DFT results

Task: estimate the DD-PBE0 on HSE06 geometries result for Ca on Al's site next to O on N's site in wurtzite AlN (P63mc) (charge +1, spin 1/2, about C1 symmetry, nucleus: N with 4 Al at 1.85 to 1.91 Å, 2.81 Å from the atom with the most spin).
Answer: ¹⁴N isotropic hyperfine coupling constant 3.29 MHz, dipolar hyperfine coupling T of ¹⁴N (A∥ = A_iso + 2T) 3.20 MHz, CQ(¹⁴N) -0.13 MHz and Voronoi spin population of the atom 0.055 electrons